Computed values

Crystal, Case, Functional, Remark, Result
amorphous-phase InGaZnO4, "Zn atom (bonded to 5 O at 1.93 to 2.25 Å), non-defective cell, melt-quench realization 5", DFT-r2SCAN, such values missed their lab check; a learned potential made the glass, quadrupole coupling C_Q of ⁶⁷Zn -13.2 MHz; field-gradient asymmetry η 0.44
amorphous In-Zn oxide (In:Zn = 1:2), "Zn atom (bonded to 3 O; 3.28 Å from the defect) at interstitial H (charge +1; as a hydroxyl; nearest metals Zn at 2.3 Å, In at 2.6 Å, In at 2.8 Å, In at 2.9 Å and Zn at 3.2 Å)", HSE06 on r2SCAN geometries, such values missed their lab check; a learned potential made the glass, quadrupole coupling C_Q of ⁶⁷Zn 55.1 MHz
amorphous In-Ga-Zn oxide (In:Ga:Zn = 1:1:2), "Zn atom (bonded to 4 O and 1 H; to 4 O without the defect; 1.87 Å from the defect) at an O vacancy holding one H (charge -1; as H on metal; the missing O was bonded to 1 Ga and 2 Zn; nearest metals Zn at 1.6 Å, Zn at 1.9 Å, Ga at 2.0 Å, Zn at 2.9 Å and Ga at 3.3 Å)", HSE06 on r2SCAN geometries, "such values missed their lab check; a learned potential made the glass; it may ionize in a larger cell; metals trap two of the electrons, and in HSE06 such forms are almost never as stable as charge +1", quadrupole coupling C_Q of ⁶⁷Zn 28.5 MHz
amorphous InGaZnO_x (In/Ga/Zn molar ratio 1/1/4), "Zn atom (bonded to 4 O at 1.89 to 2.03 Å), non-defective cell, melt-quench realization 4", DFT-r2SCAN, "such values missed their lab check; a learned potential made the glass; the sign means little, as η is near 1", quadrupole coupling C_Q of ⁶⁷Zn -21.4 MHz; field-gradient asymmetry η 0.90
amorphous indium-zinc oxide (1:5 In:Zn), "Zn atom (bonded to 4 O at 1.91 to 2.07 Å), non-defective cell, melt-quench realization 2", DFT-r2SCAN, such values missed their lab check; a learned potential made the glass, quadrupole coupling C_Q of ⁶⁷Zn 24.7 MHz; field-gradient asymmetry η 0.66
amorphous InGaZnO_x (In/Ga/Zn molar ratio 1/3/2), "Zn atom (bonded to 4 O; 3.97 Å from the defect) at an O vacancy holding two H (charge +2; as one H on metal and a hydroxyl; the missing O was bonded to 1 Ga and 3 Zn; nearest metals Ga at 1.7 Å, Zn at 2.1 Å, Zn at 2.2 Å, Zn at 2.7 Å and Ga at 3.0 Å)", HSE06 on r2SCAN geometries, such values missed their lab check; a learned potential made the glass; includes a lasting rearrangement of the glass, quadrupole coupling C_Q of ⁶⁷Zn -28.2 MHz
amorphous In-Ga-Zn oxide (In:Ga:Zn = 3:1:2), "Zn atom (bonded to 4 O; 3.57 Å from the defect) at an O vacancy (charge +2; the missing O was bonded to 2 In and 2 Zn; nearest metals Zn at 1.9 Å, In at 2.2 Å, In at 2.3 Å, Zn at 2.5 Å and In at 3.6 Å)", DFT-r2SCAN, such values missed their lab check; a learned potential made the glass, quadrupole coupling C_Q of ⁶⁷Zn -18.7 MHz; field-gradient asymmetry η 0.54
amorphous In-Zn oxide (In:Zn = 1:3), "Zn atom (neighbours O at 1.94, 1.97, 1.99 and 2.09 Å; nearest metal Zn at 2.94 Å; 2.28 Å from the defect) at interstitial H (charge +1; as a hydroxyl; nearest metals Zn at 2.3 Å, Zn at 2.3 Å, Zn at 2.5 Å, Zn at 2.5 Å and In at 2.6 Å)", HSE06 on r2SCAN geometries, such values missed their lab check; a learned potential made the glass, quadrupole coupling C_Q of ⁶⁷Zn 20.3 MHz; field-gradient asymmetry η 0.67